DFT results

Q: What does r²SCAN give for near-interfacial V_O in an amorphous SiO2/InGaZnO4 bilayer, both layers amorphous (0.7 Å into the amorphous InGaZnO4 from interface 2, total charge +1, reaction: H in the O vacancy → the vacancy + H on a nearby anion) (remark: one path at one site in one model; the products have a lower arrangement; not checked against measurements)?
A: The activation energy for the reverse reaction, E_a,r is 0.93 eV.

Q: What does RPBE give for a Si dangling bond back-bonded to three O atoms near the interface of SiO2 on the polar (0001) and (000-1) faces of 4H-SiC (4.6 Å into the amorphous SiO2 from interface 1, the Si face, (0001), of 4H-SiC against SiO2, total charge 0, reaction: Si-Cl + H2O → Si-OH + HCl) (remark: one path at one site in one model; an end point may not be fully relaxed; a higher saddle may be missing; the path dips below its end; the products have a lower arrangement; not checked against measurements)?
A: The activation energy for the reverse reaction, E_a,r is 1.00 eV.

Q: What does rev-vdW-DF2//r²SCAN+rVV10 give for the reaction SiH4(g) + H* → SiH3* + H2(g) (exchange with a surface group; the molecule's H atom bonds to the surface group's H atom, and the rest of the molecule stays on the surface) at a surface N adatom on H-terminated AlN(0001)-(2×2) with N adatoms (periodic surface cell, 1.00 nm²) (remark: not checked against measurements; the product isn't quite the equation's)?
A: The E_a,rev (from adsorbed products) is 0.20 eV.

Q: What does r²SCAN give for near-interfacial V_O in an amorphous HfO2/InGa3Zn2O8 bilayer, both layers amorphous (0.1 Å into the amorphous HfO2 from interface 2, total charge +1, reaction: H in the O vacancy → the vacancy + H on a nearby anion) (remark: one path at one site in one model; the products have a lower arrangement; not checked against measurements)?
A: The activation energy for the reverse reaction, E_a,r is 0.24 eV and the energy of reaction (final minus initial state) is 1.19 eV.

Q: What does HSE06-D3(BJ)//r²SCAN+rVV10 give for the ligand transfer O* + SF4 → O-SF3* + F*, which hands F to a top In atom (originally bonded to 5 O) on bare (111) facet of bixbyite-structured In2O3 (1.78 nm^2 surface supercell) (remark: not checked against measurements; a lower path may exist; other bonds change too; the ligand ends on another atom)?
A: The backward reaction barrier is 1.89 eV.

Task: estimate the HISS result for normal O site near the interface of an amorphous HfO2 film on amorphous InGaZnO4 (4.1 Å into the amorphous InGaZnO4 from interface 2, total charge +1, reaction: O-H → H on another O, sought towards the channel's middle) (remark: one path at one site in one model; the end is hardly a minimum; the products have a lower arrangement; not checked against measurements).
Answer: activation energy for the reverse reaction, E_a,r 0.02 eV and energy of reaction (final minus initial state) 0.68 eV

Task: estimate the RPBE//r²SCAN+rVV10 result for the etch step (*Si)3SiF + FNO(g) → (*Si)2SiF2 + *Si(NO) (FNO breaking the Si-Si back bond) on Si(111) with one F bonded to every outermost Si atom (1.15 nm^2 surface supercell) (remark: r2SCAN+rVV10 missed its lab check on barriers; a lower path may exist; a structure isn't fully relaxed; other bonds change too; the path was followed in a higher electronic state).
Answer: backward reaction barrier 1.73 eV

Task: estimate the r²SCAN+rVV10 result for near-interface Si dangling bond (back bonds: 2 Si, 1 O) in a HfO2/SiO2/Si(001) stack (0.6 Å into the Si from interface 1, the upper (001) face of Si against SiO2, total charge 0, reaction: Si• + NH3 → Si-NH2 + H) (remark: one path at one site in one model; the bonds that change differ from those named; the released atom ends up bonded, not free; may include a change elsewhere in the stack; the products have a lower arrangement; not checked against measurements).
Answer: activation energy for the reverse reaction, E_a,r 0.86 eV

Task: estimate the RPBE//r²SCAN+rVV10 result for the reaction BH3(g) → BH2* + H* (dissociative adsorption; BH2 goes to the Ge atom and H to the Si atom) at the two atoms of one dimer (bare Ge and bare Si) on clean (001) surface of germanium with 2×1 periodicity (periodic surface cell, 2.56 nm²) (remark: r2SCAN+rVV10 missed its lab check on barriers; other bonds change too).
Answer: backward reaction barrier 0.25 eV

Task: estimate the HISS result for a Si dangling bond (backed by three Si, a model of the Pb1 centre) near the interface of Si4O5N2 on a Si(001) substrate (1.0 Å into the Si from interface 2, total charge 0, reaction: Si-H → bare Si + H in a nearby bond) (remark: one path at one site in one model; the products have a lower arrangement; the same calculation in HSE06 missed its lab check).
Answer: activation energy for the reverse reaction, E_a,r 0.46 eV and energy of reaction (final minus initial state) 2.33 eV

Task: estimate the LC-ωPBE result for near-interface trivalent germanium (two Ge back bonds, one O back bond), SiO2 on Ge(001) (0.6 Å into the Ge from interface 1, total charge 0, reaction: Ge• + H2O → Ge-OH + H) (remark: one path at one site in one model; the bonds that change differ from those named; the released atom ends up bonded, not free; an end point may not be fully relaxed; not checked against measurements).
Answer: activation energy for the reverse reaction, E_a,r 0.62 eV

Task: estimate the RPBE//r²SCAN+rVV10 result for the etch step (*Ge)2(*GeH)Ge(OH) + HCl(g) → (*Ge)2(*GeH)GeCl + H2O(g) (HCl replacing OH) on Ge(100)-(2×1) fully covered by OH–Ge–Ge–H dimers, all oriented the same way within the row (at the Ge that starts bonded to O at 1.80, Ge at 2.44, Ge at 2.45 and Ge at 2.52 Å, whose 1.80 Å bond breaks, 1.28 nm² cell) (remark: r2SCAN+rVV10 missed its lab check on barriers; a higher saddle may lie on the way; the saddle covers only a later part of the step; the saddle covers only part of the step).
Answer: E_a,rev (from adsorbed products) 0.58 eV